crystal	space group	functional	result
YPSe2S2	P-1, no. 2	r2SCAN+rVV10	root-mean-square displacement of Y along one axis at 298 K 0.125 Å; root-mean-square displacement of P along one axis at 298 K 0.115 Å; root-mean-square displacement of Se along one axis at 298 K 0.128 Å; root-mean-square displacement of S along one axis at 298 K 0.131 Å
Rh5Sr2B4	Fmmm, no. 69	r2SCAN	root-mean-square displacement of Sr along one axis at 298 K 0.080 Å; root-mean-square displacement of Rh along one axis at 298 K 0.063 Å; root-mean-square displacement of B along one axis at 298 K 0.078 Å